According to r2SCAN, a neutral W vacancy (14-fold site) in WMoCr [P3m1] (36-atom cell) has a density of states within about 0.4 eV of the Fermi energy of 0.661 states/eV per atom.